First-principles data

a-InGaZnO (In:Ga:Zn = 3:1:2), Ga atom (neighbours O at 1.81, 1.84, 1.86 and 1.87 Å; nearest metal Zn at 3.00 Å; 3.27 Å from the defect) at interstitial H (charge +1; as a hydroxyl; nearest metals In at 2.5 Å, Zn at 2.5 Å, Zn at 2.5 Å, Ga at 2.7 Å and Ga at 3.0 Å) by DFT (r2SCAN) (remark: not checked against measurements; a learned potential made the glass; without the cell's charged background, about 0.2 eV higher per unit of positive charge; with the core hole its sign may differ) -> Ga 1s binding energy shift without final-state effects, relative to the Ga average in the defect-free film -0.32 eV, Ga 1s BE shift (initial state only, same atom, defective minus pristine) -0.40 eV
NiPdP in No. 189, structure optimized with r2SCAN by r²SCAN with spin–orbit coupling + Boltzmann transport with a constant mean free path (remark: not checked against measurements) -> three-axis average of the transverse orbital MR at a field-mean free path product of 100 T nm 1.9 %, three-axis average of the transverse orbital MR at a field-mean free path product of 1000 T nm 50 %, longitudinal orbital magnetoresistance Δρ/ρ at Bℓ = 100 T nm, averaged over three axes 0.99 %, longitudinal orbital magnetoresistance Δρ/ρ at Bℓ = 1000 T nm, averaged over three axes 20 %
interstitial H in amorphous In-Zn oxide (In:Zn = 2:1), 168-atom sample no. 4, Fermi level at the conduction band minimum, against ½H2 by HSE06 (relaxed in HSE06) (remark: a learned potential made the glass; not checked against measurements) -> E_form (q = +1, most stable site) -1.60 eV, formation energy at the most stable site in charge state -1 (hydride only at charge -1) 0.64 eV, energy of formation at the most favourable site as a hydroxyl group with two neighbouring trapped electrons (charge -1) 0.19 eV
wurtzite Al0.75Sc0.25N with Ge on 12.5% of the cation sites and compensating vacancies on 4.17% of the cation sites, stress-free, one quasi-random Al28Sc12Ge6N48 cell, single domain by DFT (LDA) (remark: not checked against measurements) -> piezoelectric coefficient e33 2.34 C/m2, piezoelectric coefficient e31 -0.51 C/m2, piezoelectric coefficient e15 -0.30 C/m2, substrate-clamped piezoelectric coefficient (e31,f) -1.68 C/m2
bare (111)-oriented platinum surface, ordered monolayer of the thiol C18H38S (R-SH → RS* + ½ H2, R = octadecyl), 3.75 × 10¹⁴ molecules/cm², 1 per cell by rev-vdW-DF2 (remark: this kind of calculation missed its lab check; such changes were mostly too negative) -> ΔWF upon coating -2.10 eV
the aqueous cleavage of the Si-O bond of Si(OSiH3)(OH)2-OSiH3 (a cluster model of SiO2) by H2SO4, 3 further explicit waters, etchant at 1 mol/L, its parts already together, associative path by r²SCAN-D4/SMD//B3LYP-D4 (remark: this method missed its lab check) -> ΔGRC relative to isolated reactants (T = 25 °C) 10.7 kJ mol⁻¹, ΔG(separated reactants → TS1) for Si-O formation with 2 H transfers at 25 °C 62.3 kJ mol⁻¹, G(adduct intermediate) − G(separated reactants) at 25 °C 64.5 kJ mol⁻¹, ΔG‡(TS2) with respect to the separated reactants for Si–O bond scission at 25 °C 70.3 kJ mol⁻¹, free energy of the product complex with respect to the isolated reactants at 25 °C 35.0 kJ mol⁻¹
the gas-phase dissociative electron attachment e⁻ + SiHFCl2 → SiHCl2⁻ + F by ωB97M-V//ωB97X-D3(BJ) (remark: not checked against measurements) -> thermodynamic threshold energy at 0 K 4.24 eV
hydroxylated (-111) surface of monoclinic ZrO2 with 4.5 bridging OH groups per nm², surface Zr atom (bonded to 6 O, and to O of the adsorbate; 1.7 Å below the adsorbate-free surface's top heavy atom; one of 2 alike) beside the adsorbed product of the step OH* + CF3COOH → O2CCF3* + H2O, adsorption density 0.75 nm⁻² by r²SCAN ΔSCF on r²SCAN+rVV10 geometries (remark: its lab check passed, but had no case like this; the product may have lower forms; less sure for a transition metal in a compound) -> Zr 3d5/2 binding energy shift relative to the substrate peak 0.13 eV, Zr 3d5/2 XPS shift due to initial-state effects, measured from the substrate's own peak 0.06 eV, final-state contribution to the Zr 3d5/2 core-level shift relative to the substrate peak 0.07 eV
the gas-phase dissociation SiHMe2Cl → SiHMe2 + Cl by B2GP-PLYP-D3(BJ)//ωB97X-D3(BJ) (remark: not checked against measurements) -> energy required to break the bond at T = 0 K 4.88 eV
gas-phase negative ion formation via e⁻ + GeH3(OH) → GeH2(OH)⁻ + H by CCSD(T)//ωB97X-D3(BJ) (remark: not checked against measurements) -> thermodynamic threshold energy at 0 K 1.86 eV
bare RuAl(110), surface Ru atom (bonded to 6 Al and 4 Ru, and to 2 Cl of the adsorbate; 0.1 Å above the adsorbate-free surface's top heavy atom) beside reacted Si2Cl6 (split into Cl3Si2 (on Ru) and 3 × Cl (on Al and Ru)), coverage 1.00 per nm² by r²SCAN ΔSCF on r²SCAN+rVV10 geometries (remark: its lab check passed, but had no case like this; other products may be lower) -> Ru 3d5/2 binding energy shift relative to the substrate peak 0.32 eV, Ru 3d5/2 XPS shift due to initial-state effects, measured from the substrate's own peak 0.46 eV, final-state contribution to the Ru 3d5/2 core-level shift relative to the substrate peak -0.14 eV
isolated system of one neutral phosphorus atom and one neutral zinc atom, lowest-energy state found, separate α and β spatial orbitals by scalar-relativistic r²SCAN -> excess of α over β electrons at an interatomic distance of 0.5 Å 1, excess of α over β electrons at an interatomic distance of 0.6 Å 1, excess of α over β electrons at an interatomic distance of 0.7 Å 1, excess of α over β electrons at an interatomic distance of 0.8 Å 1, excess of α over β electrons at an interatomic distance of 0.9 Å 1, excess of α over β electrons at an interatomic distance of 1 Å 1
AlAs (aluminum arsenide), Si replacing As (Si(As)), charge state -1, free-carrier scattering neglected, defect concentration 1 × 10²⁰ cm⁻³ by PBEsol (partly with r²SCAN force constants) + T-matrix and Boltzmann transport (remark: the same calculation in r2SCAN missed its lab check on dopants that give free carriers; the defect's scattering is probably a little low) -> average phonon-defect scattering rate at 0.5 THz 0.010 ns⁻¹, average phonon-defect scattering rate at 1 THz 0.17 ns⁻¹, average phonon-defect scattering rate at 1.5 THz 0.92 ns⁻¹, average phonon-defect scattering rate at 2 THz 3.7 ns⁻¹, average phonon-defect scattering rate at 3 THz 22 ns⁻¹, average phonon-defect scattering rate at 4 THz 32 ns⁻¹
amorphous In-Ga oxide (In:Ga = 1:1), In atom (bonded to 5 O; 3.45 Å from the defect) at an O vacancy holding one H (charge -1; as H on metal; the missing O was bonded to 1 In and 2 Ga; nearest metals Ga at 1.9 Å, Ga at 2.0 Å, In at 2.2 Å, In at 3.1 Å and Ga at 3.2 Å) by HSE06 on r²SCAN geometries (remark: such values missed their lab check, which had only other elements; a learned potential made the glass; it may ionize in a larger cell; metals trap two of the electrons, and in HSE06 such forms are almost never as stable as charge +1) -> ¹¹⁵In nuclear quadrupole coupling constant (C_Q) -270 MHz
amorphous Si-O-C network in which 9% of the atoms are C and none are H (model stoichiometry Si42C10O64), one H2O molecule, bottleneck of one cell, ring = 14 Si + 2 C + 12 O, d(bottleneck center–nearest atom) = 2.95 Å in the unperturbed host, guest–host d_min = 2.17 Å for H···O by r²SCAN+rVV10 (remark: not checked against measurements; the glass is a bond-switching model; for the intact gas, which may also react with the glass) -> activation energy of permeability (peak of the lowest-barrier path across the glass, gas-phase reference) -0.29 eV, activation energy for diffusion, from the most stable site to the top of the easiest path through the glass 0.34 eV, ZPVE contribution to the permeation energy barrier 0.06 eV
gaseous CoCl2(AsH3)⁺, quintet, cation of: (arsine)dichlorocobalt by ωB97X-D3(BJ) (remark: a ground state's spin is unsure) -> Co(center)–Cl(ligand) distance 2.045 Å, distance between the cobalt and arsenic atoms 2.485 Å, smallest As–Co–Cl bond angle 105 degrees, largest ∠As–Co–Cl 106 degrees, θ(Cl–Co–Cl) 148 degrees